DFT results

formula & symmetry & theory & result \\
\hline
G-phase V6Ni16Si7 & - & r2SCAN & plasma frequency 1.84 eV; rms Fermi velocity 1.52 ×10⁵ m/s; resistivity times mean free path 24.1 ×10⁻¹⁶ Ω m²; spin polarisation of current 6 % \\
Ca2SnAs2 & P4/mbm, no. 127 & r²SCAN+rVV10 & plasma frequency 3.12 eV; rms Fermi velocity 3.65 ×10⁵ m/s; resistivity times mean free path 22.4 ×10⁻¹⁶ Ω m²; lowest plasma frequency 2.84 eV; highest plasma frequency 3.26 eV; resistivity times mean free path along best axis 19.9 ×10⁻¹⁶ Ω m² \\
Au8In3 & C2/m, no. 12 & r2SCAN & plasma frequency 7.14 eV; rms Fermi velocity 11.5 ×10⁵ m/s; resistivity times mean free path 11.4 ×10⁻¹⁶ Ω m²; lowest plasma frequency 6.79 eV; highest plasma frequency 7.32 eV; resistivity times mean free path along best axis 11.0 ×10⁻¹⁶ Ω m² \\
Ta4Pt5Zn & P4/mmm, no. 123 & r2SCAN & plasma frequency 5.47 eV; rms Fermi velocity 6.97 ×10⁵ m/s; resistivity times mean free path 12.2 ×10⁻¹⁶ Ω m²; lowest plasma frequency 4.04 eV; highest plasma frequency 6.06 eV; resistivity times mean free path along best axis 9.94 ×10⁻¹⁶ Ω m² \\
TiCuAs2 & P4/nmm, no. 129 & r2SCAN & plasma frequency 3.81 eV; rms Fermi velocity 4.28 ×10⁵ m/s; resistivity times mean free path 16.2 ×10⁻¹⁶ Ω m²; lowest plasma frequency 2.34 eV; highest plasma frequency 4.37 eV; resistivity times mean free path along best axis 12.5 ×10⁻¹⁶ Ω m² \\
Ti4IrZn & P4/mmm, no. 123 & r2SCAN & plasma frequency 3.58 eV; rms Fermi velocity 3.47 ×10⁵ m/s; resistivity times mean free path 14.3 ×10⁻¹⁶ Ω m²; lowest plasma frequency 2.25 eV; highest plasma frequency 4.08 eV; resistivity times mean free path along best axis 11.0 ×10⁻¹⁶ Ω m² \\
Ca2Tl2N & P-3m1, no. 164 & r2SCAN & plasma frequency 3.40 eV; rms Fermi velocity 5.46 ×10⁵ m/s; resistivity times mean free path 27.9 ×10⁻¹⁶ Ω m²; lowest plasma frequency 0.33 eV; highest plasma frequency 4.16 eV; resistivity times mean free path along best axis 18.7 ×10⁻¹⁶ Ω m² \\
CaMg2In2 & I4/mmm, no. 139 & r2SCAN & plasma frequency 5.03 eV; rms Fermi velocity 7.87 ×10⁵ m/s; resistivity times mean free path 16.3 ×10⁻¹⁶ Ω m²; lowest plasma frequency 3.64 eV; highest plasma frequency 5.60 eV; resistivity times mean free path along best axis 13.2 ×10⁻¹⁶ Ω m² \\